Calculated properties

crystal	symmetry	system	functional	density of states within about 0.4 eV of the Fermi energy [states/eV per atom]
monoclinic Sn<sub>2</sub>CuAg<sub>5</sub>	No. 11	bismuth replacing tin (next to 11 Ag and 1 Cu), doped with 25% bismuth	PBEsol	0.257